Computed values

crystal; space group; system; theory; remark; result
PbSnSeTe; P4/mmm; +3.6% biaxial strain in the (001) plane; WC; -; "strain energy 31.58 meV/atom; average of the two in-plane principal stresses (tension taken as positive) 4.159 GPa"
Sn4S2SeTe; C2/m; +1% biaxial strain in the (100) plane, other dimensions held; r2SCAN meta-GGA; -; "strain energy 1.808 meV/atom; average of the two in-plane principal stresses (tension taken as positive) 1.116 GPa"
La2Cl3I3; Amm2; -1.5% uniaxial strain along [100]; optB88-vdW; -; "strain energy 1.107 meV/atom; σ_uniaxial (tensile > 0) -0.750 GPa"
iron(III) titanate (Fe2TiO5); Cmc21; +3% uniaxial strain along [100], other dimensions held; rigid-ion Morse (force field); -; "strain energy 9.866 meV/atom; σ_uniaxial (tensile > 0) 9.118 GPa"
GeHfO4; Cmmm; -1.6% uniaxial strain along [001]; SevenNet-l3i5 (machine-learned potential); -; "strain energy 2.927 meV/atom; σ_uniaxial (tensile > 0) -5.245 GPa"
Nb3WO8; Cmmm; +1.5% biaxial strain in the (100) plane, other dimensions held; CHGNet 0.3.0 (machine-learned potential); doubtful: it relaxed to a cell whose proportions differ from the given one's by over 8%; "strain energy 6.592 meV/atom; average of the two in-plane principal stresses (tension taken as positive) 5.423 GPa"
SnSiO4; Cmmm; +3% biaxial strain in the (010) plane; DFT (PBE); -; "strain energy 34.78 meV/atom; average of the two in-plane principal stresses (tension taken as positive) 17.33 GPa"
Sn3Si7; R3m; -3% biaxial strain in the (0001) plane; DFT (PBEsol); -; "strain energy 21.74 meV/atom; average of the two in-plane principal stresses (tension taken as positive) -4.907 GPa"
In8PAs7; R3; +0.75% uniaxial strain along [1-100]; PET-OMat-S+D3(BJ) (machine-learned potential); -; "strain energy 0.271 meV/atom; σ_uniaxial (tensile > 0) 0.471 GPa"
zinc telluride (ZnTe); F-43m; +2.25% biaxial strain in the (001) plane, other dimensions held; DFT (PBE); -; "strain energy 6.730 meV/atom; average of the two in-plane principal stresses (tension taken as positive) 1.997 GPa"
aluminum trichloride (AlCl3); C2/m; +0.75% biaxial strain in the (001) plane; PBE+D3; -; "strain energy 0.763 meV/atom; average of the two in-plane principal stresses (tension taken as positive) 0.683 GPa"
Sn3GeSi2N8; Pm; -1.5% biaxial strain in the (010) plane; DFT (PBEsol); -; "strain energy 6.168 meV/atom; average of the two in-plane principal stresses (tension taken as positive) -4.639 GPa"
smithsonite (ZnCO3); R-3c; +1.5% biaxial strain in the (10-10) plane; PET-OMat-S (machine-learned potential); -; "strain energy 2.713 meV/atom; average of the two in-plane principal stresses (tension taken as positive) 2.703 GPa"
HfZr2Nb2N5; R3m; +1% uniaxial strain along [0001]; MACE-MPA-0 (machine-learned potential); -; "strain energy 0.807 meV/atom; σ_uniaxial (tensile > 0) 2.245 GPa"
MgAl2SnO6; P-3m1; -3% biaxial strain in the (0001) plane; MACE-MPA-0+D3(BJ) (machine-learned potential); -; "strain energy 25.09 meV/atom; average of the two in-plane principal stresses (tension taken as positive) -13.05 GPa"
HfZr3O8; Pmm2; +2% biaxial strain in the (100) plane, other dimensions held; DFT (PBEsol); -; "strain energy 9.843 meV/atom; average of the two in-plane principal stresses (tension taken as positive) 7.224 GPa"
RuCoPtSi6; Imm2; +1% biaxial strain in the (100) plane, other dimensions held; CHGNet 0.3.0 (machine-learned potential); doubtful: it relaxed to a cell whose proportions differ from the given one's by over 8%; "strain energy 3.393 meV/atom; average of the two in-plane principal stresses (tension taken as positive) 3.635 GPa"
orthorhombic lanthanum scandium oxide; -; +1.5% uniaxial strain along [100]; MACE-MPA-0 (machine-learned potential); -; "strain energy 1.673 meV/atom; σ_uniaxial (tensile > 0) 2.663 GPa"
periclase (magnesia); -; +3% uniaxial strain along [111]; PET-MAD-S 1.6 (machine-learned potential); -; "strain energy 9.290 meV/atom; σ_uniaxial (tensile > 0) 10.61 GPa"
Ag2InGaTe4; Fmm2; +3.6% uniaxial strain along [010], other dimensions held; DFT-LDA; -; "strain energy 8.847 meV/atom; σ_uniaxial (tensile > 0) 2.561 GPa"
Zn2SiO4; I-42d; +0.75% biaxial strain in the (001) plane; r2SCAN meta-GGA; -; "strain energy 0.501 meV/atom; average of the two in-plane principal stresses (tension taken as positive) 1.065 GPa"
orthorhombic platinum monosilicide; Pnma; -2.25% biaxial strain in the (010) plane, other dimensions held; MACE-MPA-0 (machine-learned potential); -; "strain energy 22.86 meV/atom; average of the two in-plane principal stresses (tension taken as positive) -11.56 GPa"
Zn2SiGeP4; Pc; +2.4% biaxial strain in the (010) plane; PET-OMat-S+D3(BJ) (machine-learned potential); -; "strain energy 12.21 meV/atom; average of the two in-plane principal stresses (tension taken as positive) 4.092 GPa"
Mo4S7Se; Cm; -1.6% biaxial strain in the (100) plane; PBE+D3(BJ); -; "strain energy 8.313 meV/atom; average of the two in-plane principal stresses (tension taken as positive) -4.622 GPa"
InGa3Sb4; P3m1; +3% biaxial strain in the (0001) plane; PBEsol+D3(BJ); -; "strain energy 17.06 meV/atom; average of the two in-plane principal stresses (tension taken as positive) 3.142 GPa"
rhombohedral BiFeO3; R3c; -1.5% biaxial strain in the (0001) plane; PET-OMat-S (machine-learned potential); not the ground state; "strain energy 5.371 meV/atom; average of the two in-plane principal stresses (tension taken as positive) -4.491 GPa"
CdS; P63/mmc; +3% biaxial strain in the (11-20) plane; DFT (PBE); -; "strain energy 11.09 meV/atom; average of the two in-plane principal stresses (tension taken as positive) 2.767 GPa"
Pb2STe; R-3m; +1% biaxial strain in the (11-20) plane, other dimensions held; optB88-vdW; -; "strain energy 1.979 meV/atom; average of the two in-plane principal stresses (tension taken as positive) 0.963 GPa"
Zn2SnGeO6; R3; +0.8% biaxial strain in the (10-10) plane; SevenNet-0 (machine-learned potential); -; "strain energy 1.236 meV/atom; average of the two in-plane principal stresses (tension taken as positive) 2.257 GPa"
Sc7InN8; P2/m; +3% biaxial strain in the (001) plane; PET-OMat-S+D3(BJ) (machine-learned potential); -; "strain energy 27.75 meV/atom; average of the two in-plane principal stresses (tension taken as positive) 12.40 GPa"
stannous oxide (SnO); -; ultrathin sheet, -0.5% biaxial strain in its plane; DFT-LDA; -; "strain energy 0.324 meV/atom; avg. in-plane σ2D (tension > 0) -0.269 N/m"
Pb5Se3Te2; C2/m; +1% biaxial strain in the (001) plane, other dimensions held; PET-MAD-S 1.6 (machine-learned potential); -; "strain energy 2.089 meV/atom; average of the two in-plane principal stresses (tension taken as positive) 1.017 GPa"